First-principles data

According to PBEsol, IrInS₃ (space group I4₁/amd) has a calculated E_gap of 0.50 eV.
According to HSE06, Mg4B6O12Te (space group I-43m) has a calculated E_gap of 6.42 eV.
According to r2SCAN, AlSc₂B₆ (space group P6/mmm) has a calculated E_gap of 0.00 eV.
At the r2SCAN level, SnY₃Se₂ (space group P3̄m1) shows a calculated E_gap of 0.00 eV.
At the HSE06 level, Al₆Be₅O₁₄ (space group P1) shows a calculated E_gap of 7.60 eV.
At the HSE06 level, RuP4 (space group P41212) shows a calculated E_gap of 1.52 eV. In the lab, RuP4 (r, CdP4 type, P21/c) shows a band gap of 0.38 eV (powder, 300 to 500 K, thermal gap, twice the resistivity activation energy, resistivity vs temperature).
At the HSE06 level, InNbCs₄P₄ (space group I222) shows a calculated E_gap of 1.57 eV.
At the r2SCAN+rVV10 level, IrSn₃F₃ (space group R3̄c) shows a calculated E_gap of 1.20 eV.
According to DD-RSH-CAM with spin-orbit coupling, TiAlYO₅ (space group C2/c) has a calculated E_gap of 6.19 eV.
At the r2SCAN level, ZrHf₂O₃ (space group P6̄2m) shows a calculated E_gap of 0.00 eV.
According to r2SCAN, Zr₅Li₂N₇ (space group C2/m) has a calculated E_gap of 0.00 eV.
At the HSE06 level, tin(II) tungstate (space group Pnna) shows a calculated E_gap of 2.11 eV. Experiment gives it a band gap of 1.7 eV (α (orthorhombic), indirect, approximate).